DFT results

* 3C-silicon carbide, complex of C-site B and Si-site P, 3C polytype, charge +1, spin 1/2, about Cs symmetry, nucleus: C with 4 Si at 1.88 to 1.91 Å, 3.07 Å from the atom with the most spin, mean of 2 alike: PBEsol on HSE06 geometries (remark: probably depends on the cell's size) isotropic ¹³C hyperfine coupling a 9.79 MHz, axial ¹³C hyperfine coupling b (A∥ = a + 2b) 7.27 MHz, net spin on the atom (in its Voronoi cell) 0.069 electrons
* diamond (carbon), complex of Al at a substitutional site and B at a substitutional site, charge +1, spin 1/2, about Cs symmetry, nucleus: C with 3 C at 1.50 to 1.52 Å and 1 Al at 1.80 Å, 2.88 Å from the atom with the most spin, mean of 2 alike: PBEsol on HSE06 geometries (remark: probably depends on the cell's size) isotropic ¹³C hyperfine coupling a 3.06 MHz, axial ¹³C hyperfine coupling b (A∥ = a + 2b) 5.37 MHz, net spin on the atom (in its Voronoi cell) 0.042 electrons